Computed values

Formula; Symmetry; System; Functional; Calculated band gap [eV]
AlIn₂As₂Sb(1 0 0); I-4m2, No. 119; 6.5 Å thin film; HISS+SOC; 0.69
W₂Fe₃P (tungsten iron phosphide); P6₃/mmc, No. 194; (10-10)-oriented surface, 12.3 Å thin film; PBEsol+DMFT; 0.00
Sb₄SiSe₂S₆; R3m, No. 160; -; HSE; 1.41
intermetallic CaCoGa₄(0 0 1); Pmma, No. 51; 6.8 Å thin film; HSE; 0.00
Ag₂MgGeO₄(1 0 0); I-4, No. 82; 12.5 Å thin film; TM; 0.52
intermetallic FeCo₄Pt₅; Pmmm, No. 47; -; r2SCAN-L; 0.00
intermetallic MoIr₄Cu₃Al₄(1 0 0); C2, No. 5; 4.1 Å thin film; vdW-DF3-opt1; 0.00
intermetallic Co₃Zn(11-20); R-3m, No. 166; 6.3 Å thin film; HISS; 0.00
ScInW₂O₈ (scandium indium tungsten oxide); P-3m1, No. 164; -; vdW-DF-cx; 3.68
intermetallic Pd₂Au₃Sn₂(1 0 0); C2/m, No. 12; 9.2 Å thin film; WC; 0.00
intermetallic CoNi₂Ga₃(1 1 0); P4/mmm, No. 123; 8.0 Å thin film; HSE; 0.00
LiBaInCl₆ (lithium barium indium chloride); P312, No. 149; (11-20)-oriented surface, 13.1 Å thin film; HSE; 4.44
intermetallic VRu₃; -; film, in (111) orientation,, around 9 angstroms thick, outermost ruthenium swapped out for iridium; DFT-LDA; 0.00
intermetallic Zr₂PdAl₃(10-10); P6₃/mmc, No. 194; 13.9 Å thin film; HSEsol+SOC; 0.00
Sn₄SbAs₂(1 0 1); I-42m, No. 121; 15.7 Å thin film; HSE12s; 0.00
Ti₆AuAs₂ (titanium gold arsenide); P-62m, No. 189; -; HISS; 0.00